Computed values

formula, case, theory, remark, initial-state zinc 1s core-electron binding energy minus its mean value in the film without defects [eV], initial-state Zn 1s core-level binding energy shift relative to the same atom in the defect-free structure [eV]
amorphous In-Zn oxide (In:Zn = 1:1), "Zn atom (bonded to 4 O; 3.08 Å from the defect) at interstitial H (charge -1; as H on metal; nearest metals Zn at 1.6 Å, In at 2.0 Å, Zn at 2.4 Å, Zn at 2.7 Å and Zn at 3.1 Å)", DFT (r2SCAN), "not checked against measurements; a learned potential made the glass; usually not the lowest form at this charge; includes a lasting rearrangement of the glass; without the cell's charged background, about 0.2 eV higher per unit of positive charge; with the core hole its sign may differ", 0.14, -0.01